PBEsol run on LaZn₂Ga₂ in No. 139 finished: electrical resistivity at 300 K = 13.6 μΩ cm
r2SCAN, from the optical spectrum run on Li₂Cd₂Al in No. 166 finished: intraband plasma frequency = 6.21 eV
r2SCAN run on Na₃Hg in No. 225 finished: D_calc = 4.05 g/cm³, decomposition energy ΔEd (compound minus competing phases) = 19 meV atom⁻¹, cohesive energy Ec = 1.05 eV per atom, DOS(EF) = 0.42 per eV per atom [expt.: Na3Hg (α, Na3As type, P63/mmc): density = 3.56 g/cm³ (307 K, X-ray density from lattice parameters)]
r2SCAN run on Li₂MgH₄ in No. 139 finished: D_calc = 1.06 g/cm³, decomposition energy ΔEd (compound minus competing phases) = 35 meV atom⁻¹, cohesive energy Ec = 2.38 eV per atom